First-principles data

A (100)-oriented film of AlCaPt (around 7 angstroms thick, outermost aluminum swapped out for tin) was studied in GGA-PBEsol, where its average nearest-neighbor distance equals 2.612 Å, its thickness d from the bottommost to the topmost atom equals 7.371 Å and its distance from a substituted site to the nearest host atom in the film equals 2.585 Å.